Computed values

[r²SCAN] CaYPdAu (Amm2): optical reflectivity R at 450 nm = 46 %, optical reflectivity R at 550 nm = 56 %, optical reflectivity R at 633 nm = 49 %, optical reflectivity R at 650 nm = 51 %
[r²SCAN] La2RhIrP2O2 (P-4m2): optical reflectivity R at 450 nm = 34 %, optical reflectivity R at 550 nm = 36 %, optical reflectivity R at 633 nm = 29 %, optical reflectivity R at 650 nm = 28 %
[r²SCAN] Ga2IrSc2 (P4/mbm): optical reflectivity R at 450 nm = 47 %, optical reflectivity R at 550 nm = 47 %, optical reflectivity R at 633 nm = 46 %, optical reflectivity R at 650 nm = 47 %
[r²SCAN] MgNbNi2 (Fm-3m): optical reflectivity R at 450 nm = 54 %, optical reflectivity R at 550 nm = 53 %, optical reflectivity R at 633 nm = 53 %, optical reflectivity R at 650 nm = 52 %
[r²SCAN] GeLa2P3Pt4 (P-4m2): optical reflectivity R at 450 nm = 45 %, optical reflectivity R at 550 nm = 44 %, optical reflectivity R at 633 nm = 43 %, optical reflectivity R at 650 nm = 43 %
[r²SCAN] HfInRu2 (Fm-3m): optical reflectivity R at 450 nm = 41 %, optical reflectivity R at 550 nm = 52 %, optical reflectivity R at 633 nm = 53 %, optical reflectivity R at 650 nm = 53 %
[r²SCAN] Ga2InRh (Cmcm): optical reflectivity R at 450 nm = 54 %, optical reflectivity R at 550 nm = 51 %, optical reflectivity R at 633 nm = 55 %, optical reflectivity R at 650 nm = 57 %
[r²SCAN] Ag2Sr (Imma): optical reflectivity R at 450 nm = 66 %, optical reflectivity R at 550 nm = 66 %, optical reflectivity R at 633 nm = 63 %, optical reflectivity R at 650 nm = 63 %
[r²SCAN] InMg5 (P-62m): optical reflectivity R at 450 nm = 89 %, optical reflectivity R at 550 nm = 89 %, optical reflectivity R at 633 nm = 89 %, optical reflectivity R at 650 nm = 89 %
[r²SCAN] Ca3PdPt2 (Cmmm): optical reflectivity R at 450 nm = 57 %, optical reflectivity R at 550 nm = 68 %, optical reflectivity R at 633 nm = 73 %, optical reflectivity R at 650 nm = 73 %
[r2SCAN+rVV10] Au2BiSr (Fm-3m): optical reflectivity R at 450 nm = 55 %, optical reflectivity R at 550 nm = 55 %, optical reflectivity R at 633 nm = 69 %, optical reflectivity R at 650 nm = 71 %
[r²SCAN] Zn22Zr (Fd-3m): optical reflectivity R at 450 nm = 72 %, optical reflectivity R at 550 nm = 71 %, optical reflectivity R at 633 nm = 72 %, optical reflectivity R at 650 nm = 72 %
[r²SCAN] Pt3Tm5 (P63/mcm): optical reflectivity R at 450 nm = 55 %, optical reflectivity R at 550 nm = 57 %, optical reflectivity R at 633 nm = 58 %, optical reflectivity R at 650 nm = 59 %
[r²SCAN] C2GeInTi4 (P-6m2): optical reflectivity R at 450 nm = 44 %, optical reflectivity R at 550 nm = 51 %, optical reflectivity R at 633 nm = 50 %, optical reflectivity R at 650 nm = 51 %
[r²SCAN] BIr2LaZn2 (P4/mmm): optical reflectivity R at 450 nm = 45 %, optical reflectivity R at 550 nm = 42 %, optical reflectivity R at 633 nm = 46 %, optical reflectivity R at 650 nm = 46 %
[r²SCAN] IrAu2Sn6 (Immm): optical reflectivity R at 450 nm = 54 %, optical reflectivity R at 550 nm = 66 %, optical reflectivity R at 633 nm = 68 %, optical reflectivity R at 650 nm = 69 %